DFT results

| compound | symmetry | system | method | bond distance r_Al–As (bond with the largest elongation, shear strain 0%) [Å] | bond distance r_Al–As (bond with the largest elongation, shear strain 1.4%) [Å] | bond distance r_Al–As (bond with the largest elongation, shear strain 3.5%) [Å] | bond distance r_Al–As (bond with the largest elongation, shear strain 7%) [Å] | bond distance r_Al–As (bond with the largest elongation, shear strain 10.5%) [Å] | bond distance r_Al–As (bond with the largest elongation, shear strain 14%) [Å] |
|---|---|---|---|---|---|---|---|---|---|
| AlAs | F-43m, no. 216 | under (111)[11-2] shear, all other stress components relaxed | DFT-r2SCAN | 2.457 | 2.458 | 2.458 | 2.461 | 2.465 | 2.471 |